DFT results

Crystal; Space group; Theory; net magnetization [μB/atom]
monoclinic CaAgF6; C2/m; r²SCAN; 0.00
Sr3LaMn4O12; Pmm2; r²SCAN+U; 0.00
Gd2UN4; Pbam; r²SCAN; 0.00
tetragonal ScTiSb; P4/nmm; r²SCAN; 0.00
monoclinic Tl3CeSe3; P21/m; r²SCAN+rVV10; 0.00
trigonal V4Au2CN; P-3m1; r²SCAN; 0.00
C10H10N4O8U; P-1; r²SCAN+rVV10; 0.00
orthorhombic NaMn2VF8; Cmmm; r²SCAN+U; 0.00
Fe5Ni6Pd; Cmmm; r²SCAN; 1.61
tetragonal VCr2Rh5; I4/mmm; r²SCAN; 0.40
rhombohedral Ni3Pt4; R3; r²SCAN; 0.60
K3Na3FeCl8; C2/m; r²SCAN+U+rVV10; 0.27
triclinic CsTcH2F8; P-1; r²SCAN; 0.17
orthorhombic GdMoB4; Pbam; r²SCAN; 1.17
monoclinic Ti6IrGa3; P21/m; r²SCAN; 0.02
wolframite-type MnMoO4; P2/c; r²SCAN+U; 0.00